First-principles data

With LAK ΔSCF on r2SCAN geometries, we obtain for an In atom (with a share of the trapped electrons; neighbours O at 2.09, 2.10, 2.23 and 2.37 Å; nearest metal In at 2.81 Å; 1.96 Å from the defect) at an O vacancy (charge 0; the missing O was bonded to 2 In and 1 Zn; nearest metals In at 1.7 Å, In at 2.0 Å, Zn at 2.6 Å, Ga at 3.4 Å and Ga at 3.7 Å) in glassy InGaZnO4 (remark: not checked against measurements; a learned potential made the glass) an In 3d binding energy relative to the average for indium in the defect-free film of -0.37 eV.